In$_{2}$O$_{3}$ in the amorphous phase, O atom (neighbours In at 2.09 Å (which has 5 O), In at 2.12 Å (5 O), In at 2.21 Å (6 O)), defect-free, quenched sample 3, 1 eV broadening, energy scale calibrated to ZnO's measured peak / r2SCAN with half a core hole (remark: such values missed their lab check; a learned potential made the glass) / onset energy of the oxygen K-edge NEXAFS spectrum at the 0.25 Mb level: 530.61 eV / O K-edge XAS intensity-weighted average energy (IWAE, 528–548 eV): 537.81 eV / O K-edge XANES peak energy (peak 1 of 2): 533.4 eV / absorption peak position E$_{peak}$ at the O K edge (peak 2 of 2): 536.0 eV